WAl₃ (P4/mmm) | PET-OMat-S (machine-learned potential) | formation energy from the elements 0.1 eV/atom
Mg₅S₃SeTe (Imm2), under +4.5% shear between [100] and [010] | CAM-B3LYP | theoretical bandgap energy 5.3 eV
HfNbAl₄ (F4̄3m) | SCAN | formation energy from the elements -0.4 eV/atom
Mg₂Pd₃In (R3̄m) | r²SCAN | formation energy from the elements -0.5 eV/atom
KLiCu₂Br₄ (I222) | HSE | theoretical direct band gap 4.322 eV | reciprocal of the direction-averaged inverse hole effective mass 1.113 m₀
LN-type ZnTiO₃ | PBEsol+DMFT | maximum dynamically screened moment of a d shell in the paramagnetic state 0.032 Bohr magnetons | max. instantaneous d moment 1.169 Bohr magnetons
Ga₂Al₄P₃Sb₃ (P3m1), using the Ga₂Al₄P₃As₃ cell parameters | HISS | theoretical direct band gap 0.801 eV
In₂GaPSb₂ (P4̄m2) | GGA-PBEsol | isotropic shear modulus μ (Hill approximation) 26.42 GPa | E_Hill 67.80 GPa | C11 92.19 GPa | C12 24.25 GPa | C13 39.83 GPa | C33 77.35 GPa